First-principles data

Task: estimate the GGA-PBEsol result for NaVO2(OH)2 (Fdd2) (compare: mixture).
Answer: volume calculated with the PBEsol functional 11.02 Å³/atom and E_form at the PBEsol level -1.840 eV/atom